At the r2SCAN molecular dynamics level, the recoil ejection of Cl from the surface of α-quartz SiO2(0001) (9.7 geminal Si–OH per nm²) modified with HCl at 4.2 nm⁻² (kick along the outward normal to the Cl atom, which has no covalent bonds to the surface and lies 1.03 Å below the highest atom, 1.44 nm² cell at 0 K, one trajectory after a recoil of 2.07 eV, the departing fragment being the kicked atoms with any ligands that hung on them, less any that have broken away) (remark: may be off, as the trajectory didn't conserve energy well) shows a maximum backward pull on the departing fragment of 1.64 eV/Å and a rise of the leaving fragment at the point of greatest force pulling it back of 5.59 Å.
At the r2SCAN+rVV10 level, the etch step (*N)(*O)2Si(NH2) + HF(g) → (*N)(*O)SiF(NH2) + *OH (HF breaking the Si-O back bond) on a-Si2N2O (1.7 NH2 nm⁻², 3.4 OH nm⁻², 3.4 NH nm⁻²) (at the silicon atom that originally has 1.63 and 1.64 Å Si-O bonds and 1.71 and 1.72 Å Si-N bonds, losing the 1.63 Å bond, 1.18 nm² per cell) (remark: its edge-sharing tetrahedra may be unusually reactive; one patch of a glass that a learned potential made; one site of one small amorphous model; the surface is metastable, as it has a lower form) shows a change Δp in the outward component of the cell's electric dipole moment from the starting surface to the final state with products adsorbed of -0.12 e Å.